{"formula": "GaInN2", "sg": "Cm", "case": "neutral Ga vacancy defect (Vac_Ga) (site 2 of 3), 36-atom cell, from the pure elements", "xc": "r2SCAN", "E_form [eV]": 7.26}
{"formula": "Ru2YSi2", "sg": "I4/mmm", "case": "neutral Ru vacancy defect (Vac_Ru), 25-atom cell, from the pure elements", "xc": "r2SCAN", "E_form [eV]": 2.63}
{"formula": "Bi2AgIrLu2", "sg": "R3m", "case": "neutral Ir vacancy defect (Vac_Ir), 24-atom cell, from the pure elements", "xc": "PBEsol", "E_form [eV]": 1.36}
{"formula": "barium aluminum niobate", "sg": "P4/mmm", "case": "neutral O vacancy defect (Vac_O) (next to 1 Al and 1 Nb), 30-atom cell, from the pure elements", "xc": "MACE-MPA-0+D3(BJ) (machine-learned potential)", "E_form [eV]": 4.99}
{"formula": "V2Mo8Ge3Si3", "sg": "C2", "case": "neutral Mo vacancy (13-fold site), 32-atom cell, from the pure elements", "xc": "LDA", "remark": "doubtful: it includes the strain energy of another functional's geometry", "E_form [eV]": 1.99}
{"formula": "Cs4WSeO6", "sg": "P3", "case": "neutral Cs vacancy (site 1 of 4), 36-atom cell, from the pure elements", "xc": "LDA", "E_form [eV]": 3.56}
{"formula": "Ru4GeSi3", "sg": "R3", "case": "neutral Ru vacancy (next to 2 Ge, 6 Ru and 5 Si), 32-atom cell, from the pure elements", "xc": "r2SCAN", "E_form [eV]": 1.42}
{"formula": "Y3Si2I", "sg": "P-3m1", "case": "neutral Si interstitial, 24-atom cell, from the pure elements", "xc": "PET-OMat-S (machine-learned potential)", "E_form [eV]": 0.29}
{"formula": "rocksalt lead selenide", "sg": "Fm-3m", "case": "neutral Se on the Pb site (Se_Pb), 32-atom cell, Pb-rich", "xc": "PBE", "remark": "doubtful", "E_form [eV]": 3.64}
{"formula": "B2 ZrRu", "sg": "Pm-3m", "case": "neutral Zr-on-Ru antisite, 32-atom cell, Zr-rich", "xc": "r2SCAN", "E_form [eV]": 1.31}
{"formula": "rocksalt rubidium hydride", "case": "neutral Cu interstitial defect (Cu_i), 32-atom cell, H-rich", "xc": "r2SCAN", "E_form [eV]": 2.07}
{"formula": "MgSr2B2S6", "sg": "C2/m", "case": "neutral S vacancy defect (Vac_S) (3-fold site), 33-atom cell, from the pure elements", "xc": "r2SCAN", "remark": "doubtful: it includes the strain energy of another functional's geometry", "E_form [eV]": 3.77}